Q: What does HSE06 hybrid DFT give for Mg4 S1 Se2 Te1 in P-4m2?
A: The computed band gap is 2.8 eV.